## tetragonal KNbO3(001) film (space group P4mm) between two short-circuited SrO-terminated SrVO3(001) electrodes, 17 cation planes thick, ending in NbO2, cubic perovskite SrVO3 strained to fit the film, abrupt single-domain model
spin-polarized r2SCAN+rVV10 on geometries relaxed without spin results
remark: the same calculation in r2SCAN+rVV10 missed its lab check; sensitive to the k-mesh; carriers spilled into the film in r2SCAN+rVV10, so barriers and fields reflect a pinned band edge, not the interface; includes any change in the interface's bonding
change in electron Schottky barrier height on polarization reversal (P away from minus toward the electrode): 0.12 eV

## tetragonal (P4mm) PbTiO3(001) sandwiched between short-circuited Pt(001) electrodes, 17 cation planes thick, ending in TiO2, fcc Pt strained to fit the film, abrupt single-domain model, with Hf in place of all the outermost cations at its top interface, at the top electrode
TASK on r2SCAN+rVV10 geometries results
remark: the same calculation in r2SCAN+rVV10 missed its lab check; includes any change in the interface's bonding
change in electron Schottky barrier height on polarization reversal (P away from minus toward the electrode): -1.16 eV